## tetragonal TaWCr2 in P4/mmm, neutral Ta monovacancy, calculated in a cell of 32 atoms
HSE03 results
near-Fermi-level density of states (DOS, window half-width ≈ 0.4 eV): 0.587 states/eV per atom

## SrCuGa2Al in I-4m2, (100) surface, 10.5 Å film
DFT-r2SCAN results
computed energy band gap: 0.00 eV